Computed values

formula & symmetry & system & functional & remark & ΔE_sub [eV] \\
\hline
Hf2RhAl3 & R-3m & substitutional Ni on the Rh site (NiRh), 1 of 4 replaced & PET-OMat-S (machine-learned potential) & - & 0.82 \\
Al8PAs6Sb & Pmm2 & substitutional Se on the Sb site (SeSb), 1 of 4 replaced & GGA-PBEsol & doubtful & -0.72 \\
SnS2 & Fd-3m & substitutional Te on the S site (TeS), 1 of 32 replaced & N12 & - & 0.66 \\
chalcopyrite CuGaSe2 & I-42d & Mo substituting for Ga, 1 in 8 & SOGGA & doubtful: it includes the strain energy of another functional's geometry & 2.66 \\
LaCo4B & P6/mmm & substitutional Ca on the La site (CaLa) (20-fold site), 1 of 6 replaced & GGA-PBEsol & - & 0.85 \\
Hg3Zn3SeTe5 & Pm & substitutional Cu on the Hg site (CuHg) (site 3 of 3), 1 of 6 replaced & PBEsol+D3(BJ) & doubtful: it includes the strain energy of another functional's geometry & 0.71 \\
TaTi2C3 & P-3m1 & P substituting for C (next to 3 Ta and 3 Ti), 1 in 12 & vdW-DF & doubtful: it includes the strain energy of another functional's geometry & 1.79 \\
Al2SSe2 & I41md & Te substituting for S, 1 in 6 & LDA & doubtful: it includes the strain energy of another functional's geometry & 1.05 \\
InSiTe3 & P-31m & substitutional Cu on the In site (CuIn), 1 of 6 replaced & rVV10 & - & 1.45 \\
ZnO & F-43m & substitutional Mn on the Zn site (MnZn), 1 of 27 replaced & HSE & - & -0.62 \\
InCuHfSe3 & Cmcm & substitutional Pb on the In site (PbIn), 1 of 6 replaced & r2SCAN+rVV10 & doubtful: it includes the strain energy of another functional's geometry & 0.58 \\
SrCuNiP2 & I-4m2 & substitutional Ag on the Ni site (AgNi), 1 of 5 replaced & r2SCAN+rVV10 & - & 0.99 \\
Pd2In3 & P-3m1 & substitutional Re on the Pd site (RePd), 1 of 12 replaced & PET-OMat-S (machine-learned potential) & - & 2.77 \\
montroydite (HgO) & - & substitutional Cd on the Hg site (CdHg), 1 of 16 replaced & r2SCAN+rVV10+SOC & - & -1.27 \\
Nb5Se4 & I4/m & substitutional Re on the Nb site (ReNb) (7-fold site), 1 of 15 replaced & GGA-PBEsol & - & 2.34 \\
dreyerite (BiVO4) & - & substitutional Ag on the Bi site (Ag_Bi), 1 of 8 replaced & HSE & - & 6.15 \\